wurtzite-structure GaN with an overall cation-site Sc fraction of 33.3% and the dopants filling adjacent cation layers along c in turn, σ = 0, Ga₃₂Sc₁₆N₄₈ supercell / HSE06 (remark: not checked against measurements) / thickness coupling coefficient kt² 3.1 %
bare Co(0001), ordered monolayer of the carboxylic acid C12H24O2 (R-COOH → RCOO* + ½ H2, R = undecyl), 4.76 molecules per nm², 1 per cell / rev-vdW-DF2 (remark: not checked against measurements) / ΔE_rxn per molecule (vs uncoated surface + gas, negative if favourable) -1.90 eV / energy change per unit area on reaction of the gas with the uncoated surface (negative if energy is released) -9.1 eV/nm² / surface work function prior to functionalisation 5.23 eV
CaF2-type CoSi₂, Re on the Co site (ReCo) / PBEsol (remark: not checked against measurements) / minimum principal component of the elastic dipole tensor (positive = expansive) 6.3 eV / P_2, elastic dipole tensor eigenvalue with P_1 ≤ P_2 ≤ P_3 (positive for expansion) 13.6 eV / largest principal value of the elastic dipole tensor (positive for lattice expansion) 14.8 eV
Ge(OH)₃–OGe(OH)₃ + H₃O⁺(aq) (Ge–O acid hydrolysis, GeO₂ cluster model), with 3 extra explicit water molecules and 1 M etchant, via an associative route / ωB97M-V/SMD//B3LYP-D4 (remark: this method missed its lab check; probably too high, as the hydronium must stay beside the bond) / G_rel of the reactant complex (RC) at 25 °C, with the infinitely separated reactants set to zero 28.6 kJ mol⁻¹ / ΔG for forming the first intermediate, an adduct, from the separate reactants at 25 °C 50.3 kJ mol⁻¹ / ΔG(separated reactants → adduct Int2) at 25 °C 46.8 kJ mol⁻¹ / Gibbs free energy change at 25 °C from the isolated reactants to the third transition state (transfer of hydrogen) 54.9 kJ mol⁻¹ / Gibbs free energy of the third intermediate (adduct) relative to the separated reactants at 25 °C 50.2 kJ mol⁻¹ / ΔG(TS4) vs. separated reactants (Ge–O cleavage, 25 °C) 50.2 kJ mol⁻¹
initially bare wurtzite ZnO(10-10), after adsorbing 6.0 HBr per nm², 1.34 nm² cell / rev-vdW-DF2//r2SCAN+rVV10 (remark: a rebuilt layer, which a real surface needn't reach) / vacuum-level shift ΔE_vac from the unmodified surface, with the slab-interior potential as reference 1.33 eV
4H-SiC (P6₃mc), Sn interstitial (Snᵢ), most stable configuration on the diffusion path / HSE06 (remark: a rival form or path lies close; not checked against measurements) / lowest eigenvalue of the elastic dipole tensor in charge state +2, with the Fermi level at the VBM (positive for lattice expansion) 25.3 eV / intermediate principal value of the force dipole tensor (elastic dipole, positive for dilation of the crystal) in the +2 charge state, E_F at the valence band top 31.2 eV / highest principal component of the elastic dipole tensor, P_max (charge state +2, Fermi level at the valence band maximum, positive for expansion of the host) 32.7 eV
Al(CH₂)(CH₃)₂ + CH₄ abstraction channel of the gas-phase Al(CH₃)₃ + CH₃ reaction / transition-state theory with Eckart tunneling on ωB97M-V//ωB97X-D3(BJ) / log10 of the fraction of collisions leading to reaction at 100 °C (high-pressure limit) -9.1 / log10 of the fraction of collisions leading to reaction at 200 °C (high-pressure limit) -8.0 / log10 of the fraction of collisions leading to reaction at 300 °C (high-pressure limit) -7.2 / log10 of the fraction of collisions leading to reaction at 400 °C (high-pressure limit) -6.6
gas-phase ion-pair formation e⁻ + AlCpH2 → AlCpH⁺ + H⁻ + e⁻ / r2SCAN-D4//ωB97X-D3(BJ) (remark: not checked against measurements) / 0 K thermochemical limit for the reaction 7.98 eV
c-Si, B–Pt complex (BSi–PtSi), charge 0, spin 1/2, about C3v symmetry, nucleus: Pt with 1 B at 2.16 Å and 3 Si at 2.38 Å, part of the defect, 2.16 Å from the atom with the most spin / r2SCAN on HSE06 geometries (remark: transition-metal guests' couplings missed their lab check; in a test radical the isotropic part was over 25% off the all-electron value) / ¹⁹⁵Pt isotropic hyperfine constant 1152 MHz / axial hyperfine parameter b for platinum-195 (defined by A∥ = a + 2b) 241 MHz
4H-SiC with SiO₂ films on its polar faces, C atom (bonded to 1 C at 1.29 Å and 3 Si at 1.95 to 2.04 Å; bonded to the added C; 3.4 Å into the 4H-SiC from the interface at the C face (000-1) of 4H-SiC) at interstitial C (charge +2; 2.3 Å into the 4H-SiC from the interface at the C face (000-1) of 4H-SiC) in a stack / r2SCAN ΔSCF on HSE06 geometries (remark: atoms' shifts narrowly missed their lab check; one small model of the interface; a final state kept from drawing electrons into an empty level) / defect-induced shift in the C 1s binding energy of the same atom 2.92 eV
Hf₀.₅Zr₀.₅O₂:Sc (6.25 cat%) in the monoclinic P21/c phase with compensating V_O on 1.56% of sites, lattice-matched to the polar phase's (001) plane under -3% biaxial strain, own minimum-energy orientation, cation disorder from a single Hf₁₅Zr₁₅Sc₂O₆₃ SQS / r2SCAN+rVV10 / ⟨Z*⟩ of Sc 3.91 e / ⟨Z*⟩ of Hf 5.16 e / ⟨Z*⟩ of Zr 5.26 e / ⟨Z*⟩ of O -2.60 e
wurtzite-structure GaN containing 8.33 at.% magnesium and 8.33 at.% germanium relative to total cations, zero external stress, random alloy modelled by one Ga₄₀Mg₄Ge₄N₄₈ SQS / HSE06 (remark: the same calculation in r2SCAN+rVV10 missed its lab check) / ε_xx^∞ (x ⊥ c) 5.04 / high-frequency dielectric constant parallel to the c axis 5.18